Simulation summary

r²SCAN predicts that orthorhombic Hf3Cu4Si4 in Immm has a crystallographic density Dx of 9.38 g/cm^3, a ΔE vs. competing phases of 2 meV atom⁻¹, an energy of cohesion of 5.38 eV per atom and a DOS at the Fermi level of 0.40 per eV per atom.

HSE06+D3 gives orthorhombic TbTeI in Pmmn (remark: 4f moments left out) a magnetic moment of 0.00 Bohr magnetons per atom.

DFT-LDA gives a (10-13)-oriented surface of C40 NbSi2 in P6222 a γ_surf of 2.59 J m⁻².

HSE gives monoclinic Y2HgO4 in C2/m a formation energy of -2.74 eV per atom.

r²SCAN predicts that orthorhombic YAu3Ga2 in Imma has a formation energy of -0.45 eV per atom.

r2SCANh gives Ag8GaAl7O16 in P1 a formation energy of -2.03 eV per atom.

HSE06 with spin-orbit coupling where it matters, at 300 K predicts that orthorhombic Ca3MgTe4 in Cmmm (carriers: holes) has a hole density-of-states effective mass (HSE06) of 0.61 m_0.

r²SCAN predicts that Li5Cu2Ni3O10 in P-1 has a bulk modulus of 135 GPa.

HISS predicts that rhombohedral PtSi64 in R-3m has a theoretical Eg (HISS) of 1.05 eV.

r²SCAN predicts that hexagonal KAg2In3 in P6/mmm has a formation energy of -0.11 eV per atom.

GGA-PBEsol predicts that a (10-17)-oriented surface of rhombohedral Hf2Nb2C3 in R-3m has a work function of 4.05 eV.

DD-RSH-CAM with spin-orbit coupling gives monoclinic In4SiO8 in C2/m a theoretical excess of the smallest direct bandgap over the fundamental bandgap at the DD-RSH-CAM level of 0.18 eV.